{"formula": "Ru on the Al sublattice at the Σ9 (221)[1-10] symmetric tilt GB of CsCl-ordered NiAl", "case": "solute swapped for an Al atom 1.7 Å from the plane of the boundary, one per 0.74 nm² of boundary area", "xc": "r2SCAN meta-GGA", "remark": "not checked against measurements", "solute segregation energy, referenced to a substitutional site in bulk NiAl (negative values favour segregation) [eV]": -0.97}
{"formula": "S on Al sites at the coincidence-matched interface of N-terminated wurtzite AlN(000-1) with NiAl(110)", "case": "substituting for Al 0.9 Å from the interface plane, one solute atom per 0.93 nm², matched at 8:11 surface cells, rotated by 12.4°, AlN strained by 3.7% and -2.7%", "xc": "r2SCAN meta-GGA", "remark": "not checked against measurements; an idealized interface, with no sites tried inside the AlN", "solute segregation energy, referenced to a substitutional site in bulk NiAl (negative values favour segregation) [eV]": -1.90}
{"formula": "substitutional Ti on the Ni sublattice at the NiAl(110)/bilayer graphene coincidence interface", "case": "substituting for Ni 0.5 Å from the interface plane, one solute atom per 1.04 nm², matched at 9:20 surface cells, rotated by 30°, graphene strained by 0.8% and -1.2%", "xc": "r2SCAN+rVV10", "remark": "not checked against measurements; an idealized interface, with no sites tried inside the graphene; the solute relaxes over 1 Å off that site", "solute segregation energy, referenced to a substitutional site in bulk NiAl (negative values favour segregation) [eV]": -1.55}
{"formula": "substitutional Ta on the Al site at the NiAl(110)/Ru(0001) coincidence interface", "case": "1 solute per 0.93 nm², 8:15 surface unit cell match, twist angle 30°, Ru strain -0.2% and -2.2%", "xc": "r2SCAN meta-GGA", "remark": "not checked against measurements; an idealized interface, with no sites tried inside the Ru", "impurity segregation energy at the most favourable site with respect to a substitutional lattice site in bulk NiAl (negative = exothermic) [eV]": -0.55}
{"formula": "Cu substituting for Ni at the coincidence interface of NiAl(110) with bcc Ta(110)", "case": "1 solute per 0.70 nm², 2:3 surface unit cell match, twist angle 0°, Ta strain 0.1% and 0.1%", "xc": "RPBE", "remark": "not checked against measurements; an idealized interface, with no sites tried inside the Ta", "impurity segregation energy at the most favourable site with respect to a substitutional lattice site in bulk NiAl (negative = exothermic) [eV]": -0.08}
{"formula": "Mo substituting for Ni at the coincidence interface of NiAl(110) with O-terminated α-quartz SiO2(0001)", "case": "one solute atom per 1.74 nm², matched at 15:8 surface cells, rotated by 30°, SiO2 strained by 2.9% and 0.8%", "xc": "RPBE", "remark": "not checked against measurements; an idealized interface, with no sites tried inside the SiO2; the partner has distorted", "impurity segregation energy at the most favourable site with respect to a substitutional lattice site in bulk NiAl (negative = exothermic) [eV]": -0.90}